With r²SCAN, we obtain for an O vacancy with added 2 H near the interface of SiO2 on 4H-SiC(11-20) (0.6 Å into the amorphous SiO2 from interface 1) (remark: one site in one model; the passivant doesn't stay bonded at the defect; this method missed its lab check) a C-H bond distance, charge state 0 of 1.082 Å, a harmonic C-H stretch wavenumber, charge state 0 of 3185 cm^-1, a C-H stretch wavenumber with anharmonic correction, charge 0 of 3074 cm^-1, a harmonic vibrational frequency of the C-D stretch, charge 0 of 2338 cm^-1 and a C-D local vibrational mode (LVM) frequency with anharmonic correction, charge state 0 of 2278 cm^-1.